DFT results

[HSE] YScPd4Sn2 (R-3m), (11-20) surface plane, 11.6 Å thick film: computed band gap = 0.00 eV
[r²SCAN] Au4Ag2Cd3 (C2/m): average distance d_avg from Cd to the 11 nearest atoms = 2.945 Å
[DFT-LDA] In4Al3P4As3 (Cm), Sb substituting for P (site 3 of 4), 1 in 12 (remark: doubtful: it includes the strain energy of another functional's geometry): ΔE_sub = 0.89 eV
[HISS+SOC] SnS (P4/nmm), (001) surface plane, 23.0 Å thick film: EA = 3.43 eV; vs lab value: SnS (Pnma): electron affinity = 3.65 eV (single crystal, 300 K, XPS and IPES)